Formula, Symmetry, Case, Method, Remark, Result, experiment
HfSiO4, Cmmm, -, PW91, -, directionally averaged hole effective mass (harmonic mean) 1.747 m_0, -
Hf2BiKO6, I-42m, -, GGA-PBEsol, doubtful, directionally averaged hole effective mass (harmonic mean) 1.531 m_0, -
SiPCl, P1, "under uniaxial strain of +1.6% in the [001] direction, other dimensions fixed", GLLB-SC, -, directionally averaged hole effective mass (harmonic mean) 0.528 m_0, -
zinc-blende CdTe, -, same cell size and shape as HgTe, r2SCAN meta-GGA, -, directionally averaged hole effective mass (harmonic mean) 0.204 m_0, "unstrained CdTe (zincblende, F-43m): hole mass 0.66 m_e"
ordered In0.5Al0.5ScSe3, R3, -, GGA-PBEsol, -, directionally averaged hole effective mass (harmonic mean) 0.738 m_0, -
ordered Ge1.5Si1.5N4, Pm, applied [100]–[010] shear of +3%, GGA-PBE, -, directionally averaged hole effective mass (harmonic mean) 1.200 m_0; E_strained − E_unstrained 2.562 meV atom⁻¹; τ 2.333 GPa, -
ordered Sc0.5In0.5N, R-3m, -, GGA-PBE, -, directionally averaged hole effective mass (harmonic mean) 0.410 m_0, -
ordered Ba0.5Sr0.5TiO3, Imm2, -, GGA-PBE, doubtful, directionally averaged hole effective mass (harmonic mean) 1.286 m_0, -